Calculated properties

1. 5-atom molybdenum nucleus on the clean TiN(100) surface, lowest-energy flat-lying configuration: r²SCAN+rVV10 shortest Mo-Mo bond length in the cluster 2.34 Å, shortest interatomic distance to N in the surface 1.98 Å, Σq_Bader over the cluster atoms 0.24 e, net spin magnetisation of the cluster by Hirshfeld partitioning 2.6 Bohr magnetons, adhesion energy of the cluster to the support, without cluster relaxation energy (positive = attractive) 11.09 eV
2. a 2-atom Mo cluster on hydroxylated α-Al2O3(0001), with 15.3 bridging OH per nm², lowest flat-lying form: r²SCAN+rVV10 (remark: the flat form isn't level) shortest Mo-Mo bond length in the cluster 2.01 Å, shortest interatomic distance to O in the surface 2.27 Å, Σq_Bader over the cluster atoms 0.07 e, net spin magnetisation of the cluster by Hirshfeld partitioning 0.1 Bohr magnetons, adhesion energy of the cluster to the support, without cluster relaxation energy (positive = attractive) 1.13 eV
3. a 6-atom Mo cluster on α-cristobalite SiO2(101) with 4.9 Si-H per nm², lowest heaped or upright form: r²SCAN+rVV10 shortest Mo-Mo bond length in the cluster 2.27 Å, shortest interatomic distance to H in the surface 1.86 Å, Σq_Bader over the cluster atoms 0.66 e, net spin magnetisation of the cluster by Hirshfeld partitioning 0.0 Bohr magnetons, adhesion energy of the cluster to the support, without cluster relaxation energy (positive = attractive) 2.63 eV